r2SCAN gives Ba2PdPaO6 in P4/mmm a position of the reflectivity dip of 500 nm and a reflectance R(λ_dip) of 7 %.

r2SCAN predicts that Y2Ni4Ga3Si in P-4m2 has an average partial charge on yttrium by Bader partitioning of 1.75 e, an average partial charge on nickel by Bader partitioning of -0.72 e, an average partial charge on gallium by Bader partitioning of -0.16 e and an average partial charge on silicon by Bader partitioning of -0.16 e.

r2SCAN predicts that La4CuZn in P4/mmm has a V/N of 30 A^3/atom.

r²SCAN+rVV10 predicts that K2SiCl6 in Fm-3m has an average partial charge on potassium by Bader partitioning of 0.88 e, an average partial charge on silicon by Bader partitioning of 2.88 e and an average partial charge on chlorine by Bader partitioning of -0.77 e.

HSE06 gives TbCdCr2O8 in I-4m2 (remark: 4f moments left out) a maximum magnitude of the atomic-sphere moment μ(Cr) of 0.78 μ_B.

r2SCAN predicts that CaNi4Si2 in I4/mcm has an average Bader volume per Ca atom of 12.6 Å^3, an average Bader volume per Ni atom of 12.7 Å^3 and an average Bader volume per Si atom of 14.9 Å^3.

HSE06 predicts that Y2MnO2Se2 in P-4m2 has a calculated E_g (direct) of 3.28 eV.

r2SCAN predicts that ZrRhPdZn in I-4m2 has a formation enthalpy of -0.8 eV per atom.

r2SCAN gives Ti2AuAl3 in R-3m a NN Au–Al separation of 2.55 angstrom and a NN Ti–Al separation of 3.00 angstrom.

r2SCAN predicts that Na2CuSe2 in Cmc21 has a NN Cu–Se separation of 2.41 angstrom and a NN Na–Se separation of 2.83 angstrom.

r²SCAN+rVV10 gives Ac4SbBr5 in C2/m a calculated band gap in the presence of spin-orbit coupling of 0.00 eV.

r2SCAN gives SrScPd2Al4 in Amm2 a Sr 4d partial density of states at the Fermi level per eV per Sr atom of 0.53, a Sc 3d partial density of states at the Fermi level per eV per Sc atom of 1.16, a Pd 4d partial density of states at the Fermi level per eV per Pd atom of 0.13 and an Al 3p partial density of states at the Fermi level per eV per Al atom of 0.46.

r2SCAN predicts that Ti4GeSbN2 in P-6m2 has a zz component of the Ge electric-field-gradient tensor in its principal axis system of -19.8 ×10²¹ V/m², a quadrupole asymmetry parameter for germanium of 0.00, an absolute value of eQV_zz/h at the germanium nucleus of 93.8 MHz, a highest nuclear quadrupole resonance frequency of germanium of 15.6 MHz, a zz component of the Sb electric-field-gradient tensor in its principal axis system of -21.3 ×10²¹ V/m² and a quadrupole asymmetry parameter for antimony of 0.00.

r2SCAN predicts that FeCo2Al3 in P4/mmm has a C_abs/V of a small sphere in water (400–700 nm) of 17 μm²/μm³ and a C_abs/V of a small sphere in water (700–1350 nm) of 5.1 μm²/μm³.

r²SCAN+rVV10 gives LaInGeSe4 in P21 an elastic stiffness constant C46 of 0.2 GPa.

r²SCAN+U gives Tl3NiMn2Cl9 in P-3m1 a V/N of 24 A^3/atom.

r2SCAN predicts that SrMgAl3 in I-4m2 has a shear elastic modulus of 41.4 GPa, a Young's modulus (Y) of 98.0 GPa, a negative ratio of transverse to axial strain of 0.18, a mass per unit volume of 2.72 g/cc, a bulk modulus of 51.2 GPa and a universal anisotropic index of 0.15.

r²SCAN+rVV10 gives NbCl4F in P-1 an average partial charge on niobium by Bader partitioning of 2.58 e, an average partial charge on chlorine by Bader partitioning of -0.46 e and an average partial charge on fluorine by Bader partitioning of -0.73 e.

r²SCAN+rVV10 gives TeF4 in C2/c a calculated band gap of 4.5 eV.

r²SCAN+rVV10 predicts that FrGdSe2 in R-3m has a magnitude of the Gd spin magnetic moment with spin-orbit coupling of 6.96 μ_B.

r2SCAN predicts that BaIn3Ge in I4mm has a Ba 5p electron count per atom (filled states) of 6.0, a centroid of the occupied Ba 5p PDOS (E_F = 0) of -14.55 eV, an In 5s electron count per atom (filled states) of 1.2, a centroid of the occupied In 5s PDOS (E_F = 0) of -5.69 eV, an In 5p electron count per atom (filled states) of 2.2 and a centroid of the occupied In 5p PDOS (E_F = 0) of -3.33 eV.

r2SCAN gives Zr4NiBi2 in I4/mcm a ħω_p (intraband, unscreened) of 1.97 eV, a smallest principal value of unscreened ħω_p of 1.89 eV, a lowest-energy plasmon of 16.69 eV, a solar absorptance of an opaque sample of 47 %, a fraction of daylight transmitted by a 10-nm-thick film of 28 % and a width of the energy range where the principal components of Re ε differ in sign of 0.00 eV.

r²SCAN+U predicts that Ac2CuCoO6 in C2/m has a magnitude of the Cu spin magnetic moment with spin-orbit coupling of 0.86 μ_B, a magnitude of the Co spin magnetic moment with spin-orbit coupling of 2.75 μ_B and a total m_s (with SOC) of 2.00 μB per formula unit.

r2SCAN predicts that Rh7Al in Fm-3m has a Rh 4d electron count per atom (filled states) of 8.2, a centroid of the occupied Rh 4d PDOS (E_F = 0) of -2.98 eV, an Al 3p electron count per atom (filled states) of 2.1 and a centroid of the occupied Al 3p PDOS (E_F = 0) of -4.02 eV.

r²SCAN+rVV10 gives CsRbPtSe2 in Imm2 a m_e* along a of 0.47 m_e, a conduction-band effective mass along b of 0.80 m_e and an electron m* (∥ c) of 5.3 m_e.

r2SCAN predicts that Ba8IrAgAu2 in P2/m has a zz component of the Ag electric-field-gradient tensor in its principal axis system of 3.50 ×10²¹ V/m² and a quadrupole asymmetry parameter for silver of 0.66.

r²SCAN+U+rVV10 predicts that Rb3VCl6 in C2/c has a B_0 of 22 GPa.

r2SCAN predicts that LiCuPu2O2Se2 in P-4m2 has an average partial charge on lithium by Bader partitioning of 0.87 e, an average partial charge on copper by Bader partitioning of 0.26 e, an average partial charge on plutonium by Bader partitioning of 1.99 e, an average partial charge on oxygen by Bader partitioning of -1.32 e and an average partial charge on selenium by Bader partitioning of -1.24 e.

r2SCAN predicts that LiTlO2 in I41/amd has an average partial charge on lithium by Bader partitioning of 0.91 e, an average partial charge on thallium by Bader partitioning of 1.55 e and an average partial charge on oxygen by Bader partitioning of -1.23 e.

r2SCAN gives Cu2Cr3SbS8 in R-3m a V/N of 18 A^3/atom.

r2SCAN gives Mg5AgIn2Ga2 in P4/mbm a formation enthalpy of -0.1 eV per atom.

r2SCAN predicts that Nb5W5Mo2 in C2/m has a C_abs/V of a small sphere in water (400–700 nm) of 11 μm²/μm³ and a C_abs/V of a small sphere in water (700–1350 nm) of 4.0 μm²/μm³.